Computed values

| crystal | space group | system | method | remark | result |
|---|---|---|---|---|---|
| glassy InGaZnO4 | - | Ga atom (bonded to 5 O; 3.36 Å from the defect) at interstitial H (charge -1; as H on metal; nearest metals In at 1.8 Å, In at 1.8 Å, Ga at 2.7 Å, Ga at 3.1 Å and In at 3.2 Å) | r2SCAN | such values missed their lab check; a learned potential made the glass; usually not the lowest form at this charge | C_Q (e²qQ/h) of ⁷¹Ga 19.7 MHz; EFG asymmetry parameter η 0.36 |
| EI fragmentation B(SH)2 + e⁻ → [SH]⁺ + B(SH) + 2e⁻ (gas phase) | - | - | ωB97M-V//ωB97X-D3(BJ) | not checked against measurements | thermochemical threshold at 0 K 13.73 eV |
| amorphous SiO2 with 4.1 OH groups/nm² | - | Si atom (in C3H7ClSi; bonded to C and Cl, and to 2 O of the surface) of the adsorbed product of the step O-H* + O-Si(nPr)Cl2* → (O)2Si(nPr)Cl* + HCl (earlier: Si(nPr)Cl3 binds at O-H and loses Cl as HCl), coverage 0.69 × 10¹⁴ cm⁻² | HSE06 ΔSCF on r²SCAN+rVV10 geometries | its lab check passed, but had no case like this; one small patch, and a learned potential made the glass; the surface is metastable, as it has a lower form; the product may have lower forms | Si 2p3/2 core-electron binding energy (CEBE) from the adsorbate-free substrate's vacuum level on a scale anchored to one measured line 108.56 eV; XPS chemical shift of Si 2p3/2 from the substrate component -0.35 eV |
| the gas-phase reaction AlH(CH3)F → Al(CH2)F + H2 | - | - | r²SCAN-D4//PBE0-D3(BJ) | not checked against measurements; the program warned about an electronic state | ΔH_rxn at 298 K 302.8 kJ/mol |
| Ru(0001) with one hcp-bound O atom per four top-layer Ru atoms (2×2 periodicity) | - | C atom (in C2H6N; bonded to 3 H and N; C-N 1.47 Å) of the adsorbed product of the step Ti(NMe2)4 → Ti(NMe2)3* + NMe2*, coverage 0.99 × 10¹⁴ cm⁻² | r²SCAN on r²SCAN+rVV10 geometries | the product may have lower forms | Q_Bader of C (ground state) 0.38 e; Bader charge on core-ionised C, counting the hole's positive charge -0.77 e; change in adsorbate Bader electron population from the ground state to the core-hole state (overestimates electron transfer) 0.60 |
| gas-phase dissociation MnMe → Mn + CH3 | - | - | B2GP-PLYP-D3(BJ)//ωB97X-D3(BJ) | not checked against measurements; a ground state's spin is unsure | bond dissociation energy (BDE) at 0 K 1.22 eV |
| an O vacancy near the interface of SiO2 on Si(001) (model 2) | - | 0.2 Å into the amorphous SiO2 from interface 1, at a site bonded to 2 Si | TASK | one site in one model; not converged with the cell's size; the same calculation in HSE06 missed its lab check | effective U for charge state +1 -1.79 eV |
| AlHMe2 adsorbed on bare anatase TiO2(101) | - | associative (non-dissociative) adsorption at 0.86 nm⁻² | ωB97M-V//r²SCAN+rVV10 | not checked against measurements; counts from the monomer, though the vapour can be largely dimers | ΔE_ads (negative means binding) -1.96 eV |
| Al3Sc | Pm-3m | Al-site Ge (Ge_Al), element-rich limits at μi = μi(pure element) or where a vacancy formation energy reaches zero, other compounds neglected | optB86b-vdW on r²SCAN geometries | not checked against measurements | heat of solution of bulk germanium at the Al-rich limit 0.22 eV; heat of solution of bulk germanium at the Sc-rich limit -0.42 eV |
| cluster of 5 Ni atoms on a single layer of 1T-HfS2 | - | non-reacted adsorption configuration | r²SCAN+rVV10 | this method missed its lab check; rests on an intact structure that is metastable against reacting with the surface | energy of the heaped or upright form less the flat-lying form 1.81 eV |
| one Fe atom on a free-standing pristine WSe2 monolayer with the trigonal prismatic 1H structure | - | - | rev-vdW-DF2 on r²SCAN+rVV10 geometries | not checked against measurements; the saddle is unconfirmed; assumes that the spin changes freely | trans-sheet penetration energy barrier measured from the as-landed position 0.93 eV |
| cubic O3SrTi | - | Ti-site Na (Na_Ti) | r2SCAN | - | QTAIM charge of the Na atom with the defect in the -1 charge state 0.84 e; QTAIM charge of the Na atom with the defect in the -3 charge state 0.85 e |